Calculated properties

Crystal  Symmetry  System  Functional  Remark  Result
monoclinic WMo2CrC4  Cm  -  SevenNet-l3i5 (machine-learned potential)  -  V/N 10.1 Å³ per atom
Rb2SnPbAsBi  P3m1  P3m1 order with 50% unlike pairs  HSE06 hybrid DFT  -  density 5.633 g/cm³; mean nearest-neighbour (NN) spacing 3.123 Å; lattice constant a 8.873 Å; unit-cell edge length c 13.50 Å
cubic Ga4PBi3  P-43m  using the Ga4AsBi3 cell parameters  SCAN  -  R(589 nm) 41.64 %; n at 589 nm 3.675; absorption index k at 589 nm 1.826; n at 193 nm 0.817; absorption index k at 193 nm 2.161
trigonal Zr2PdNi3Al2  P3m1  -  EAM (force field)  -  lowest Γ-point phonon frequency excluding acoustic modes (imaginary reported as negative) 82.84 cm-1
rhombohedral CdLa2MnO6  R-3  -  DFT (PBEsol)  -  elastic stiffness constant C33 222.2 GPa; elastic stiffness constant C44 26.01 GPa; largest local magnetic moment (spin contribution) 2.690 μB; MCA energy (positive for easy-axis anisotropy) 0.011 meV/atom; K_MCA (> 0 for an easy axis) 0.133 MJ/m³; orbital moment of the most magnetic element -0.027 μB
LaYSn2Sb2O12  P31m  +2.25% biaxial strain in the (0001) plane  r2SCAN meta-GGA  -  mean in-plane stress σ_∥ (positive = tensile) 6.292 GPa
tetragonal magnesium metatitanate (MgTiO3)  P4mm  -  rSCAN  doubtful  m_e* 1.04 m_0
rhombohedral Cd3Al2S5Se  R3  using the Zn3Al2S5Se cell parameters  DFT-LDA  -  calculated band gap 2.07 eV
tetragonal Nb4ZrC4  I4/m  -  PET-MAD-S 1.6 (machine-learned potential)  -  lowest Γ-point phonon frequency excluding acoustic modes (imaginary reported as negative) 160.3 cm-1
monoclinic Ag2In2S3Te  C2  -  SG4  doubtful: the gap is so narrow that the bands may be inverted  reciprocal of the direction-averaged inverse hole effective mass 0.136 m_0
monoclinic Ru4NiRh3Co6  Pm  -  DFT (PBEsol)  -  E_f 0.12 eV atom⁻¹
kyanite (Al2SiO5)  -  under uniaxial strain of -0.8% in the [100] direction  DFT (PBEsol)  -  m_e* 0.41 m_0
tetragonal Mn2Mo3Pt2Ni3  P4/mmm  -  PBEsol+SOC  -  calculated band gap 0.00 eV
C14 YOs2  -  under biaxial strain of +1.2% in the (0001) plane  r2SCAN meta-GGA  doubtful  strain energy 4.022 meV/atom
rhombohedral MgCr3VTe8  R3m  -  r2SCAN meta-GGA  -  E_f -0.50 eV atom⁻¹
trigonal Ga5AlN2Sb4  P3m1  -  HSE06 hybrid DFT  doubtful: it includes the strain energy of another functional's geometry  E_f 0.13 eV atom⁻¹
tetragonal BaEuCu2Se2F2  P4mm  under biaxial strain of -2% in the (001) plane  DFT (PBEsol)  -  magnetic moment per atom 0.87 μ_B/atom
monoclinic NaGaCr2O8  C2/m  -  PET-MAD-S 1.6+D3(BJ) (machine-learned potential)  -  G_H 32.42 GPa; VRH Young's modulus 80.49 GPa; Poisson's ratio (Hill) 0.241; v_L (polycrystal) 5.203 km/s; polycrystalline transverse sound velocity 3.038 km/s; elastic-constant Debye temperature T_D 428.9 K
YI3  -  sheet, on the lattice of NpI3  EV93  -  ionization potential 5.48 eV
rhombohedral CsRhSe2  R-3m  -  HSE06 hybrid DFT  -  calculated band gap 1.76 eV
trigonal Ca3SeTe2  P-3m1  -  AM05  -  V/N 29.5 Å³ per atom
orthorhombic Sc3AlN4  Cmmm  -  r2SCAN meta-GGA  -  density 4.220 g/cm³; mean nearest-neighbour (NN) spacing 2.178 Å
triclinic C2ClNO  P-1  -  GLLB-SC  -  calculated direct gap E_g,dir 5.980 eV
rhombohedral BePb3S4  R-3m  -  r2SCAN meta-GGA  -  E_f -0.50 eV atom⁻¹
Ba2Sr2Se3Te  Pmmm  +2% biaxial strain in the (001) plane  r2SCAN meta-GGA  -  V/N 36.8 Å³ per atom
orthorhombic NbMoN2  Pmma  -  DFT (PBEsol)  -  V/N 10.2 Å³ per atom
tetragonal HfNbF6  P4/mmm  P4/mmm ordered phase, 33% dissimilar pairs  DFT (PBEsol)  -  V/N 17.4 Å³ per atom
trigonal BiGaSeO6  P312  -  r2SCAN meta-GGA  -  bulk modulus K 160 GPa
rhombohedral Cs2Rb2HgSb2  R-3m  using the Cs2K2HgSb2 cell parameters  r2SCAN meta-GGA  -  bulk modulus K 13 GPa
tetragonal Lu2FeIn  P4/mmm  using the Sc2FeIn cell parameters  DFT (PBEsol)  -  mean nearest-neighbour (NN) spacing 2.791 Å; average distance from the Lu site to its 13 nearest neighbors 2.980 Å
tetragonal Ba2AgPd3Al4  P-4m2  -  revTPSS  -  calculated band gap 0.00 eV
Zr2Hf4TaMoGe4  I4mm  -  PET-OMAD-S (machine-learned potential)  -  G_H 25.10 GPa; VRH Young's modulus 70.80 GPa; elastic stiffness constant C11 236.4 GPa; elastic stiffness constant C12 38.83 GPa; elastic stiffness constant C13 94.81 GPa; elastic stiffness constant C33 273.3 GPa